Mo(c-CCHCHCHCH)(CO)₂(NO) adsorbate on the (110) facet of Mo by rev-vdW-DF2 (remark: a ligand is bound by another atom than usual; some starts fell apart, so it may be short-lived) -> max. Mo-O bond length (adsorbate) 2.21 angstrom, max. C-O bond length (adsorbate) 1.33 angstrom, N–O bond distance in the adsorbate 1.43 angstrom
adsorbed MoO₂I₂ on Si-terminated Mo₅Si₃(110) by rev-vdW-DF2 -> max. Mo-O bond length (adsorbate) 2.23 angstrom